| compound | space group | case | functional | remark | result |
|---|---|---|---|---|---|
| the reaction AlBr3* → AlBr2* + Br* on W(110) | - | - | harmonic transition-state theory on optB88-vdW//rev-vdW-DF2 | the same calculation in rev-vdW-DF2 missed its lab check on barriers | base-10 logarithm of the reactive sticking coefficient at 300 °C 0.0 |
| quartz (silicon dioxide) | P3_221 | C(Si) defect, charge 0, C2 symmetry, local vibrational mode: the 3rd highest of 6, in a phonon gap | RPBE at r²SCAN's lattice | its lab check passed, but had no case like this | harmonic wavenumber 931 cm⁻¹ |
| the gas-phase reaction SiCl3OCH3 → SiHCl3 + HCHO | - | - | ωB97M(2)//PBE0-D3(BJ) | - | reaction enthalpy at 298 K 197.5 kJ/mol |
| hydroxylated monoclinic HfO2(-111) surface (2.3 terminal OH/nm², 2.3 bridging OH/nm²) | - | surface O atom (bonded to Hf, and to Hf of the adsorbate; accepting an H bond from O; level with the adsorbate-free surface's top heavy atom) beside the adsorbed product of the step O-Hf(NEtMe)3* + H2O → O-Hf(NEtMe)2(OH)* + HNEtMe (earlier: Hf(NEtMe)4 binds at O-H and loses NEtMe as HNEtMe), adsorbate coverage of 0.76 per nm² | HSE06 ΔSCF on r²SCAN+rVV10 geometries | its lab check passed, but had no case like this; the product may have lower forms | O 1s binding energy (referenced to the vacuum level of the adsorbate-free surface, calibrated to one measured line) 535.09 eV; O 1s BE shift from the substrate signal -0.11 eV |
| InGaZnO4 (R3m) with Hf on 11.1% of the Ga sites (1.4×10²¹ cm⁻³) | - | crystal with Ga and Zn in separate layers, periodic array of neutral dopants, at the undoped r2SCAN lattice, no spin-orbit coupling | TASK on r²SCAN geometries | not checked against measurements | electron Fermi energy (EF − Ec) from the unperturbed host band structure at the same carrier concentration 1.249 eV; rigid-band density of states at the Fermi level of the undoped host at the same electron concentration 2.1e+21 per eV per cm³ |
| amorphous InGaZnO4 cooled from the melt at 3 K/ps | - | O atom (bonded to 2 In and 1 Zn; 3.13 Å from the defect) at an O vacancy holding one H (charge -1; as H on metal; the missing O was bonded to 3 Ga; nearest metals Ga at 1.9 Å, Ga at 2.4 Å, Ga at 2.5 Å, Ga at 2.7 Å and Zn at 3.4 Å) | r²SCAN | such values missed their lab check; a learned potential made the glass; it may ionize in a larger cell; metals trap two of the electrons, and in HSE06 such forms are almost never as stable as charge +1 | ¹⁷O quadrupolar coupling constant C_Q 6.59 MHz; electric field gradient asymmetry parameter 0.27 |
| 4H-SiC(11-20) with an overlayer of SiO2 | - | Si dangling bond (backed by three C) with added F (charge +1; spin moment 1 μB; at the interface; nearest its centre are F at 0.8 Å, Si at 0.8 Å and C at 2.2 Å) in a stack | PBEsol on HSE06 geometries | atoms' shifts narrowly missed their lab check; one small model of the interface; includes a wider rearrangement of the stack | defect-induced ΔEB(O 1s) (initial state, one atom 3.3 Å from the defect center, higher of 2 distinct values there) 0.87 eV; initial-state contribution to the defect-induced C 1s binding-energy shift of an atom 3.4 Å from the defect's center 0.31 eV; initial-state contribution to the defect-induced Si 2p binding-energy shift of an atom 3.4 Å from the defect's center 0.81 eV; initial-state contribution to the defect-induced Si 2p binding-energy shift of an atom 3.7 Å from the defect's center 0.58 eV; initial-state Si 2p core-level shift (CLS) in binding energy due to the defect for a single atom at 3.8 Å from its centre (lower in value of 2 inequivalent sites there) 0.09 eV; defect-induced ΔEB(Si 2p) (initial state, one atom 3.8 Å from the defect center, higher of 2 distinct values there) 0.54 eV |
| gaseous GeFCl3⁺ | - | doublet, cation of: trichlorofluorogermane | ωB97X-D3(BJ) | - | widest Cl–Ge–F angle 117 degrees |
| wurtzite cadmium(II) selenide | - | Cr(i) defect | DD-RSH-CAM | a lower state may be missing; this method missed its lab check on levels | free-to-bound emission linewidth at 300 K (hole capture in charge state +1) 0.41 eV |
| aqueous reaction H2O + H16OSi10 (SMILES O[SiH]1[SiH]2[SiH2][SiH]3[SiH2][SiH]([SiH2]2)[SiH2][SiH]1[SiH2]3) → H16O2Si10 (SMILES O[Si]1(O)[SiH]2[SiH2][SiH]3[SiH2][SiH]([SiH2]2)[SiH2][SiH]1[SiH2]3) + H2 | - | 1 M undissociated species in pure water, implicit solvent only | ωB97M-V/SMD//B3LYP-D4 | checked against only a few measurements | ΔrG(25 °C) -74.9 kJ/mol; electronic reaction energy -62.3 kJ/mol |
| reaction Ta(N(CH3)2)5(NH2)* → Ta(N(CH3)2)5* + NH2* on N-terminated ε-TaN(10-11) | - | - | harmonic transition-state theory on RPBE//rev-vdW-DF2 | - | log10 k_fwd (s⁻¹) at 200 °C 5.6; log10 k_fwd (s⁻¹) at 300 °C 6.8; log10 k_fwd (s⁻¹) at 400 °C 7.6; log10 of the reverse rate coefficient in s⁻¹ per surface site at 300 °C, for unit coverages of the reacting species -6.5 |
| the reactant complex of the gas-phase oxidative addition CoCl2 + HCl → CoHCl3 | - | quartet | r²SCAN-D4//ωB97X-D3(BJ) | not checked against measurements | relative enthalpy ΔH at 298 K (isolated reactants taken as zero) -35.0 kJ/mol |